DFT results

r2SCAN+SOC predicts that Mg$_{2}$ZrFe$_{9}$ (R$\bar{3}$m, no. 166) has an orbital magnetic moment of zirconium with spins along c of -0.024 μ_B and a zirconium orbital moment m$_{orb}$ for S ∥ a of -0.017 μ_B.
r2SCAN+SOC gives RbFeCl4 (Pnma, No. 62) a Fe orbital moment for magnetization along the b axis of 0.028 μ_B and an orbital magnetic moment of iron with spins along c of 0.028 μ_B.
r2SCAN+SOC gives Fe$_{14}$ZnSi (P4/mmm, no. 123) an orbital magnetic moment of zinc with spins along c of -0.002 μ_B, an orbital magnetic moment of silicon with spins along c of -0.002 μ_B, a zinc orbital moment m$_{orb}$ for S ∥ a of -0.002 μ_B and a silicon orbital moment m$_{orb}$ for S ∥ a of -0.002 μ_B.
r2SCAN+SOC gives FeZn8 (Immm) an iron orbital moment m$_{orb}$ for the [0.08 0 1] spin direction of 0.066 μ_B and an iron orbital moment m$_{orb}$ for the [1 0 −0.01] spin direction of 0.073 μ_B.
r2SCAN+SOC gives MnCl$_{2}$·H$_{2}$O (Pnma, no. 62) a Mn orbital moment for magnetization along the b axis of 0.003 μ_B and a manganese orbital moment m$_{orb}$ for S ∥ a of 0.004 μ_B.
r2SCAN+SOC predicts that Rb$_{2}$TcI$_{2}$Br$_{4}$ (C2/m, no. 12) has a technetium orbital moment m$_{orb}$ for the [−0.06 0 1] spin direction of 0.068 μ_B and a Tc orbital moment for magnetization along the b axis of 0.068 μ_B.
r2SCAN+SOC predicts that LaMg2Ni9 (R-3m) has a lanthanum orbital moment m$_{orb}$ for S ∥ a of -0.005 μ_B.
r2SCAN+SOC predicts that Cr2Se3 (R-3c) has an orbital magnetic moment of chromium with spins along c of -0.003 μ_B, an orbital magnetic moment of selenium with spins along c of 0.008 μ_B, a chromium orbital moment m$_{orb}$ for S ∥ a of -0.001 μ_B and a selenium orbital moment m$_{orb}$ for S ∥ a of 0.007 μ_B.